Simulation summary

At the r2SCAN on HSE06 geometries level, the (Ti_Mg–F_O) defect complex in periclase (MgO) (charge 0, spin 3/2, about Cs symmetry, nucleus: Ti with 5 O at 2.22 to 2.23 Å and 1 F at 2.28 Å, part of the defect and with the most spin) (remark: transition-metal guests' couplings missed their lab check; much of the isotropic part may be the PAW potential's error; the orbital term is left out, and may be large; in a test radical the isotropic part was over 25% off the all-electron value) shows an isotropic ⁴⁷Ti hyperfine coupling a of -1.36 MHz.
According to PBEsol on HSE06 geometries, Os_Ti in tetragonal SrTiO3 (charge +3, spin 1/2, about C1 symmetry, nucleus: Ti with 6 O at 1.86 to 2.11 Å, 4.0 Å from the atom with the most spin, mean of 2 alike) (remark: hardly checked against measurements for such a metal; some of the distortion may be the host's own) has an isotropic ⁴⁷Ti hyperfine coupling a of 0.66 MHz and an axial ⁴⁷Ti hyperfine coupling b (A∥ = a + 2b) of -0.08 MHz.